Formula	Space group	Case	Method	Remark	Result
LaPt5	P6/mmm	r2SCAN structure	LAK	-	product ρλ of resistivity and mean free path (constant mean free path, along a) 15.0 ×10⁻¹⁶ Ω m²; product ρλ of resistivity and mean free path (constant mean free path, along c) 7.08 ×10⁻¹⁶ Ω m²; product ρλ of resistivity and mean free path (constant mean free path, from the conductivity's mean over directions) 10.9 ×10⁻¹⁶ Ω m²
hexagonal WC	P-6m2	r2SCAN structure	hybrid DFT (HSE06)	-	product ρλ of resistivity and mean free path (constant mean free path, along a) 41.1 ×10⁻¹⁶ Ω m²; product ρλ of resistivity and mean free path (constant mean free path, along c) 38.7 ×10⁻¹⁶ Ω m²; product ρλ of resistivity and mean free path (constant mean free path, from the conductivity's mean over directions) 40.3 ×10⁻¹⁶ Ω m²
C14 Laves phase CsNa$_2$	-	r2SCAN-relaxed structure	LAK	-	product ρλ of resistivity and mean free path (constant mean free path, along a) 35.2 ×10⁻¹⁶ Ω m²; product ρλ of resistivity and mean free path (constant mean free path, along c) 41.7 ×10⁻¹⁶ Ω m²; product ρλ of resistivity and mean free path (constant mean free path, from the conductivity's mean over directions) 37.2 ×10⁻¹⁶ Ω m²
Zr$_3$Al	Pm$\bar{3}$m	-	TASK	not checked against measurements	product ρλ of resistivity and mean free path (constant mean free path) 14.5 ×10⁻¹⁶ Ω m²
ScCu$_4$In	F$\bar{4}$3m	r2SCAN-relaxed structure	r2SCAN with spin–orbit coupling	-	product ρλ of resistivity and mean free path (constant mean free path) 117 ×10⁻¹⁶ Ω m²
BaSb$_2$	P2$_1$/m	after r2SCAN structural relaxation, unit cell with b < a < c	r2SCAN with spin–orbit coupling	without dispersion, so weakly bound layers or chains may lie too far apart; its Fermi surface is small, so slight doping could change this greatly	product ρλ of resistivity and mean free path (constant mean free path, from the conductivity's mean over directions) 299 ×10⁻¹⁶ Ω m²
fcc Au	-	-	DFT (r2SCAN)	not checked against measurements	product ρλ of resistivity and mean free path (constant mean free path) 8.52 ×10⁻¹⁶ Ω m²
AuGa	Pnma	r2SCAN structure, axes b < a < c	LAK	-	product ρλ of resistivity and mean free path (constant mean free path, along a) 9.21 ×10⁻¹⁶ Ω m²; product ρλ of resistivity and mean free path (constant mean free path, along b) 15.1 ×10⁻¹⁶ Ω m²; product ρλ of resistivity and mean free path (constant mean free path, along c) 19.5 ×10⁻¹⁶ Ω m²; product ρλ of resistivity and mean free path (constant mean free path, from the conductivity's mean over directions) 13.3 ×10⁻¹⁶ Ω m²
TaNi$_2$TeSe	Pnma	after r2SCAN structural relaxation, unit cell with b < a < c	DFT-PBEsol	without dispersion, so weakly bound layers or chains may lie too far apart	product ρλ of resistivity and mean free path (constant mean free path, along a) 13.2 ×10⁻¹⁶ Ω m²; product ρλ of resistivity and mean free path (constant mean free path, along b) 16.3 ×10⁻¹⁶ Ω m²; product ρλ of resistivity and mean free path (constant mean free path, along c) 392 ×10⁻¹⁶ Ω m²; product ρλ of resistivity and mean free path (constant mean free path, from the conductivity's mean over directions) 21.5 ×10⁻¹⁶ Ω m²
CaCu$_2$Si$_2$	I4/mmm	r2SCAN-relaxed structure	DFT (r2SCAN)	-	product ρλ of resistivity and mean free path (constant mean free path, along a) 14.0 ×10⁻¹⁶ Ω m²; product ρλ of resistivity and mean free path (constant mean free path, along c) 9.90 ×10⁻¹⁶ Ω m²; product ρλ of resistivity and mean free path (constant mean free path, from the conductivity's mean over directions) 12.3 ×10⁻¹⁶ Ω m²
IrSn$_2$	Fm$\bar{3}$m	r2SCAN-relaxed structure	r2SCAN with spin–orbit coupling	-	product ρλ of resistivity and mean free path (constant mean free path) 12.8 ×10⁻¹⁶ Ω m²
A15 Zr$_3$Hg	-	r2SCAN-relaxed structure	r2SCAN with spin–orbit coupling	-	product ρλ of resistivity and mean free path (constant mean free path) 16.7 ×10⁻¹⁶ Ω m²
Zr5Sb3Se	P63/mcm	r2SCAN structure	r2SCAN with spin–orbit coupling	-	product ρλ of resistivity and mean free path (constant mean free path, along a) 27.2 ×10⁻¹⁶ Ω m²; product ρλ of resistivity and mean free path (constant mean free path, along c) 15.1 ×10⁻¹⁶ Ω m²; product ρλ of resistivity and mean free path (constant mean free path, from the conductivity's mean over directions) 21.5 ×10⁻¹⁶ Ω m²
Mo$_2$OsB$_2$	Pnnm	crystal structure from r2SCAN, cell edges c, a, b in order of increasing length	LAK	-	product ρλ of resistivity and mean free path (constant mean free path, along a) 16.7 ×10⁻¹⁶ Ω m²; product ρλ of resistivity and mean free path (constant mean free path, along b) 12.2 ×10⁻¹⁶ Ω m²; product ρλ of resistivity and mean free path (constant mean free path, along c) 9.46 ×10⁻¹⁶ Ω m²; product ρλ of resistivity and mean free path (constant mean free path, from the conductivity's mean over directions) 12.1 ×10⁻¹⁶ Ω m²
Pd5ZnSe	P4/mmm	r2SCAN structure	r2SCAN with spin–orbit coupling	-	product ρλ of resistivity and mean free path (constant mean free path, along a) 35.5 ×10⁻¹⁶ Ω m²; product ρλ of resistivity and mean free path (constant mean free path, along c) 21.5 ×10⁻¹⁶ Ω m²; product ρλ of resistivity and mean free path (constant mean free path, from the conductivity's mean over directions) 29.2 ×10⁻¹⁶ Ω m²
YNiAl$_4$	Cmcm	r2SCAN-optimized geometry with lattice parameters a < c < b	r2SCAN with spin–orbit coupling	-	product ρλ of resistivity and mean free path (constant mean free path, along a) 12.2 ×10⁻¹⁶ Ω m²; product ρλ of resistivity and mean free path (constant mean free path, along b) 33.7 ×10⁻¹⁶ Ω m²; product ρλ of resistivity and mean free path (constant mean free path, along c) 14.7 ×10⁻¹⁶ Ω m²; product ρλ of resistivity and mean free path (constant mean free path, from the conductivity's mean over directions) 16.7 ×10⁻¹⁶ Ω m²
fluorite-type CoSi$_2$	-	-	RPBE	not checked against measurements	product ρλ of resistivity and mean free path (constant mean free path) 9.48 ×10⁻¹⁶ Ω m²
YPtSi	Pnma	after r2SCAN structural relaxation, unit cell with b < a < c	LAK	-	product ρλ of resistivity and mean free path (constant mean free path, along a) 23.4 ×10⁻¹⁶ Ω m²; product ρλ of resistivity and mean free path (constant mean free path, along b) 10.8 ×10⁻¹⁶ Ω m²; product ρλ of resistivity and mean free path (constant mean free path, along c) 22.2 ×10⁻¹⁶ Ω m²; product ρλ of resistivity and mean free path (constant mean free path, from the conductivity's mean over directions) 16.7 ×10⁻¹⁶ Ω m²
YCoIn$_5$	P4/mmm	r2SCAN-relaxed structure	DFT-PBEsol	-	product ρλ of resistivity and mean free path (constant mean free path, along a) 16.3 ×10⁻¹⁶ Ω m²; product ρλ of resistivity and mean free path (constant mean free path, along c) 25.5 ×10⁻¹⁶ Ω m²; product ρλ of resistivity and mean free path (constant mean free path, from the conductivity's mean over directions) 18.5 ×10⁻¹⁶ Ω m²
SrAu$_2$Al$_2$	P4/nmm	r2SCAN-relaxed structure	hybrid DFT (HSE06)	-	product ρλ of resistivity and mean free path (constant mean free path, along a) 10.9 ×10⁻¹⁶ Ω m²; product ρλ of resistivity and mean free path (constant mean free path, along c) 29.7 ×10⁻¹⁶ Ω m²; product ρλ of resistivity and mean free path (constant mean free path, from the conductivity's mean over directions) 13.8 ×10⁻¹⁶ Ω m²
Y$_2$MgCu$_2$	P4/mbm	r2SCAN-relaxed structure	DFT (r2SCAN)	-	product ρλ of resistivity and mean free path (constant mean free path, along a) 12.1 ×10⁻¹⁶ Ω m²; product ρλ of resistivity and mean free path (constant mean free path, along c) 11.2 ×10⁻¹⁶ Ω m²; product ρλ of resistivity and mean free path (constant mean free path, from the conductivity's mean over directions) 11.8 ×10⁻¹⁶ Ω m²
CrB-type SrSi	-	crystal structure from r2SCAN, cell edges c, a, b in order of increasing length	hybrid DFT (HSE06)	-	product ρλ of resistivity and mean free path (constant mean free path, along a) 52.7 ×10⁻¹⁶ Ω m²; product ρλ of resistivity and mean free path (constant mean free path, along b) 96.3 ×10⁻¹⁶ Ω m²; product ρλ of resistivity and mean free path (constant mean free path, along c) 30.7 ×10⁻¹⁶ Ω m²; product ρλ of resistivity and mean free path (constant mean free path, from the conductivity's mean over directions) 48.5 ×10⁻¹⁶ Ω m²
YHg$_3$	P6$_3$/mmc	r2SCAN-relaxed structure	DFT (r2SCAN)	-	product ρλ of resistivity and mean free path (constant mean free path, along a) 13.7 ×10⁻¹⁶ Ω m²; product ρλ of resistivity and mean free path (constant mean free path, along c) 14.2 ×10⁻¹⁶ Ω m²; product ρλ of resistivity and mean free path (constant mean free path, from the conductivity's mean over directions) 13.8 ×10⁻¹⁶ Ω m²
cubic perovskite ScRh$_3$B	-	r2SCAN-relaxed structure	r2SCAN with spin–orbit coupling	-	product ρλ of resistivity and mean free path (constant mean free path) 12.5 ×10⁻¹⁶ Ω m²
Li7Ge2	Cmmm	r2SCAN structure, axes c < a < b	r2SCAN with spin–orbit coupling	-	product ρλ of resistivity and mean free path (constant mean free path, along a) 63.3 ×10⁻¹⁶ Ω m²; product ρλ of resistivity and mean free path (constant mean free path, along b) 152 ×10⁻¹⁶ Ω m²; product ρλ of resistivity and mean free path (constant mean free path, along c) 26.0 ×10⁻¹⁶ Ω m²; product ρλ of resistivity and mean free path (constant mean free path, from the conductivity's mean over directions) 49.3 ×10⁻¹⁶ Ω m²
Chevrel-phase SnMo$_6$Se$_8$	-	r2SCAN-relaxed structure	DFT-PBEsol	-	product ρλ of resistivity and mean free path (constant mean free path, along a) 65.2 ×10⁻¹⁶ Ω m²; product ρλ of resistivity and mean free path (constant mean free path, along c) 43.7 ×10⁻¹⁶ Ω m²; product ρλ of resistivity and mean free path (constant mean free path, from the conductivity's mean over directions) 56.0 ×10⁻¹⁶ Ω m²
CrB-type YSi	Cmcm	r2SCAN structure, axes c < a < b	hybrid DFT (HSE06)	-	product ρλ of resistivity and mean free path (constant mean free path, along a) 56.6 ×10⁻¹⁶ Ω m²; product ρλ of resistivity and mean free path (constant mean free path, along b) 33.9 ×10⁻¹⁶ Ω m²; product ρλ of resistivity and mean free path (constant mean free path, along c) 8.19 ×10⁻¹⁶ Ω m²; product ρλ of resistivity and mean free path (constant mean free path, from the conductivity's mean over directions) 17.7 ×10⁻¹⁶ Ω m²
ZrNiAl	P$\bar{6}$2m	r2SCAN-relaxed structure	DFT-PBEsol	-	product ρλ of resistivity and mean free path (constant mean free path, along a) 92.0 ×10⁻¹⁶ Ω m²; product ρλ of resistivity and mean free path (constant mean free path, along c) 9.43 ×10⁻¹⁶ Ω m²; product ρλ of resistivity and mean free path (constant mean free path, from the conductivity's mean over directions) 23.5 ×10⁻¹⁶ Ω m²
SrAu$_3$In$_3$	Pmmn	r2SCAN-relaxed structure, a < b < c	LAK	-	product ρλ of resistivity and mean free path (constant mean free path, along a) 14.2 ×10⁻¹⁶ Ω m²; product ρλ of resistivity and mean free path (constant mean free path, along b) 18.4 ×10⁻¹⁶ Ω m²; product ρλ of resistivity and mean free path (constant mean free path, along c) 25.9 ×10⁻¹⁶ Ω m²; product ρλ of resistivity and mean free path (constant mean free path, from the conductivity's mean over directions) 18.4 ×10⁻¹⁶ Ω m²
ε-NiIn	P6/mmm	r2SCAN-relaxed structure	LAK	-	product ρλ of resistivity and mean free path (constant mean free path, along a) 36.5 ×10⁻¹⁶ Ω m²; product ρλ of resistivity and mean free path (constant mean free path, along c) 6.09 ×10⁻¹⁶ Ω m²; product ρλ of resistivity and mean free path (constant mean free path, from the conductivity's mean over directions) 13.7 ×10⁻¹⁶ Ω m²
YCoGa$_5$	P4/mmm	r2SCAN-relaxed structure	hybrid DFT (HSE06)	-	product ρλ of resistivity and mean free path (constant mean free path, along a) 13.9 ×10⁻¹⁶ Ω m²; product ρλ of resistivity and mean free path (constant mean free path, along c) 29.1 ×10⁻¹⁶ Ω m²; product ρλ of resistivity and mean free path (constant mean free path, from the conductivity's mean over directions) 16.8 ×10⁻¹⁶ Ω m²
Pt$_2$Te$_3$	R$\bar{3}$m	r2SCAN-relaxed structure	DFT (r2SCAN)	without dispersion, so weakly bound layers or chains may lie too far apart	product ρλ of resistivity and mean free path (constant mean free path, along a) 23.3 ×10⁻¹⁶ Ω m²; product ρλ of resistivity and mean free path (constant mean free path, along c) 78.7 ×10⁻¹⁶ Ω m²; product ρλ of resistivity and mean free path (constant mean free path, from the conductivity's mean over directions) 30.5 ×10⁻¹⁶ Ω m²